First-principles data

r2SCAN on HSE06 geometries run on monoclinic HfO2, sulfur–fluorine defect pair (S_O–F_i), charge 0, spin 1/2, on the O site with 3 Hf at a mean 2.08 Å, about C1 symmetry, nucleus: O with 4 Hf at 2.16 to 2.31 Å, 2.94 Å from the atom with the most spin (remark: this charge is never the stable one; in a test radical the isotropic part was over 25% off the all-electron value) finished: isotropic ¹⁷O hyperfine coupling a = -11.0 MHz, axial ¹⁷O hyperfine coupling b (A∥ = a + 2b) = -3.28 MHz